At the HISS level, N substituting for O (site 4 of 4) in NaFeSO4F (space group P-1) (1 in 16) shows a total spin magnetic moment of the cell of 1 Bohr magnetons and a maximum site-projected spin moment of 4.139 Bohr magnetons.

According to r2SCAN+D4, the Si_P defect (10-fold site) in ordered Cs1.5Rb0.5CuP (space group Pm) (1 in 8) has a total spin magnetic moment of the cell of 1 Bohr magnetons and a maximum site-projected spin moment of 0.184 Bohr magnetons.

At the r²SCAN level, the (110) facet of MoSbTi2 (space group P4/mmm) (7.2 Å film) shows an average nearest-neighbor distance of 2.701 Å, a vertical distance between the film's topmost and bottommost nuclei of 5.688 Å and a smallest interatomic separation of 2.625 Å.

According to PBEsol+DMFT, CoNi5Pd2 (space group R3m) has a largest lasting magnetic moment of any d shell in the paramagnetic regime of 1.486 Bohr magnetons and a largest instantaneous d-shell magnetic moment of 1.854 Bohr magnetons.

At the HSE level, LaO12SbY6 (space group R-3) shows a calculated energy gap of 3.44 eV.

At the r²SCAN level, B4La2Mn5 (space group Fmmm) shows a cell volume per atom of 13.7 Å3/atom.

At the r²SCAN level, Zn substituting for Mg in Ca2Mg3Pd (space group R-3m) (8.33% Zn) shows an a of 5.936 Å, a lattice parameter c of 14.22 Å, a mean distance between the dopant and its 12 nearest neighbours of 3.148 Å and a ΔV_atom/V_atom of -2.195 %.

According to r²SCAN, the V_Se (q = 0) defect (site 1 of 3) in La8P3Se5 (space group R-3m) (32-atom cell, from the pure elements) has an energy of formation of 5.15 eV.

According to r²SCAN, the Ge_C defect in CIn2Ni6 (space group P4/mmm) (1 in 4) has an a of 3.840 Å, a lattice parameter c of 7.535 Å, a mean distance between the dopant and its 6 nearest neighbours of 2.343 Å and a ΔV_atom/V_atom of 3.597 %.

According to GGA-PBEsol, Co4NiRu5 (space group P4/m) has an electronic density of states near the Fermi level (within about 0.4 eV) of 1.355 states/eV per atom, a DOS spin polarization near E_F of -0.29 % and a maximum site-projected spin moment of 0.745 Bohr magnetons.

According to r²SCAN, the (110) facet of Ir4Ru (space group I4/m) (12.8 Å film) has an electronic density of states near the Fermi level (within about 0.2 eV) of 1.033 states/eV per atom.

At the r²SCAN level, ordered Mg0.4Zn0.6Se0.8Te0.2 (space group R3m) shows an electron effective mass of 0.15 mₑ.

At the LDA level, the Sc_Y defect (next to 1 Ni and 6 Pt) in NiPt2Y3 (space group P2_1/m) (1 in 12) shows an electronic density of states near the Fermi level (within about 0.4 eV) of 0.654 states/eV per atom.

At the optB88-vdW level, Te substituting for P (site 5 of 5) in InGa2B2P5 (space group R3m) (1 in 15) shows a calculated occupied-unoccupied gap of 0.000 eV.

At the GGA-PBEsol level, ruthenium diboride (space group Pmmn) shows an electronic density of states near the Fermi level (within about 0.4 eV) of 0.258 states/eV per atom.

At the r²SCAN level, a neutral Zr vacancy (4-fold site) in Zr6PtGe2 (space group P31m) (27-atom cell, from the pure elements) shows an energy of formation of 2.50 eV.